compound, space group, system, method, remark, work function [eV]
Ta2CN, "Cmc21, No. 36", "(110) surface plane, thickness t = 8.2 Å", r²SCAN+rVV10, -, 3.03
Fe3As, "Pm-3m, No. 221", "(111) surface plane, thickness t = 8.3 Å", PBEsol, -, 4.57
Hf4ZnAlN2, "P-6m2, No. 187", "(11-20) surface plane, thickness t = 6.4 Å", r2SCAN, -, 3.22
TiGe, "Cmcm, No. 63", "(001) surface plane, thickness t = 16.5 Å", HSE06, -, 3.91
Mg7Pd2Ag, P3m1, "(11-20) surface, 9.2 Å film", r2SCAN, -, 3.60
Mg2IrSi2, "P4/mbm, No. 127", "(100) surface plane, thickness t = 12.4 Å", MS1, -, 4.13
Rh5Cu, "P4/mmm, No. 123", "(110) surface plane, thickness t = 7.6 Å", LDA, -, 5.42
Nb4AuAlC2, P-6m2, "(11-20) surface, 6.2 Å film", HSE06, "doubtful: the cells may differ in a second way, such as a distortion that only some of them made, so their differences needn't come from the stated change", 3.52
SrCa2Zn3, P4/mmm, "(101) surface, 10.5 Å film", r2SCAN, -, 2.92
ZrGe3, "Cmcm, No. 63", "(001) surface plane, thickness t = 9.6 Å", HISS, -, 4.42
SrMgAgAl2, Imm2, "(010) surface, 9.0 Å film", r2SCAN, -, 3.29
Nb2Cu, "I4/mcm, No. 140", "(100) surface plane, thickness t = 12.5 Å", PBEsol, -, 3.95
ZrReSe4, "C2/m, No. 12", "two-dimensional structure, 2 layers thick", HSE06, -, 5.62
W2Mo, -, "(101)-oriented slab, approx. thickness: 12 Å, orientation: {310} (parent cubic basis), substitution: Ta for outermost W", HSE06, -, 3.87
U2Co3Si, "P63/mmc, No. 194", "(10-10) surface plane, thickness t = 13.1 Å", LDA, -, 3.72
La2Ir2Cu, "Immm, No. 71", "(100) surface plane, thickness t = 8.6 Å", r2SCAN, -, 2.96
Ru2CoNi3, "P3m1, No. 156", "(11-20) surface plane, thickness t = 3.9 Å", PBEsol+SOC, -, 4.52
BaPtGa3, "I4mm, No. 107", "(100) surface plane, thickness t = 13.4 Å", r²SCAN-L, -, 3.40
Ca5Pd4Ag, "P4/mmm, No. 123", "(110) surface plane, thickness t = 5.0 Å", HSE12s, -, 2.73
Ca2PdAu, "P21/m, No. 11", "(010) surface plane, thickness t = 4.5 Å", r²SCAN+SOC, -, 3.13
BaMgAu, P4/nmm, "(101) surface, 11.9 Å film", HSE06, -, 3.29
InTeS2, "R-3m, No. 166", "(11-20) surface plane, thickness t = 5.7 Å", LDA, -, 4.55
TaH2, -, "(111) film, about 10 Å thick, with O for the outermost H", vdW-DF3-opt2, -, 5.11
SrY2S3, "P-3m1, No. 164", "(11-20) surface plane, thickness t = 4.0 Å", PBEsol, -, 2.41
Mg2YAs2, -, "(11-20)-oriented slab, thickness: approx. 11 Å, indexing: ordered cell, substitution: Cd for outermost Mg", HISS+SOC, -, 4.04
Mn2Ge, "P63/mmc, No. 194", "(10-10) surface plane, thickness t = 14.2 Å", HSE06, doubtful, 4.14
OsBiSe, "P21/c, No. 14", "(001) surface plane, thickness t = 12.0 Å", r2SCAN, -, 4.54
Sr3BiS4, I4/mmm, "(100) surface, 9.0 Å film", r2SCAN, doubtful, 2.59
ZrCd, "P4/nmm, No. 129", "(110) surface plane, thickness t = 6.5 Å", HSE06, -, 3.65
BiTeSe4, "P-1, No. 2", "two-dimensional structure, 2 layers thick", LDA, -, 5.68
Hf5N4, "I4/m, No. 87", "(001) surface plane, thickness t = 9.1 Å", HSE06, -, 2.78
ordered Sn0.5Ge0.5, "Pmma, No. 51", "(001) surface plane, hydrogen-terminated film, 18.5 Å thick", r2SCAN, -, 4.55